DFT results

Compound  Symmetry  System  Method  ΔEf [eV]
Ge1 Si1 W1  C2/m  neutral Si on the Ge site (Si_Ge), 36-atom cell, chemical potentials of the pure elements  PET-OMAD-S (machine-learned potential)  -0.57